First-principles data

| Crystal | Symmetry | Functional | Result |
|---|---|---|---|
| NaTiO(AsO4) | P21/c, monoclinic | r2SCAN meta-GGA | theoretical least direct gap 3.59 eV |
| Rb3VSe4 | Pnma, orthorhombic | r2SCAN meta-GGA | electronic permittivity by r2SCAN 4.30 |